DFT results

[HSE06 ΔSCF on r2SCAN geometries] zinc oxide (ZnO), sulfur–vacancy defect pair (SO–VZn), charge -2, atom: Zn with 3 O at 1.98 to 1.99 Å and 1 S at 2.24 Å, 2.2 Å from the defect (remark: such values missed their lab check, which had only other elements): Zn 2p core-level shift (CLS) referenced to the ideal bulk crystal = -0.73 eV
[B2GP-PLYP-D3(BJ)//ωB97X-D3(BJ)] gaseous dmamp, name: 1-dimethylamino-2-methyl-2-propoxyl radical: electron affinity (adiabatic) = 2.03 eV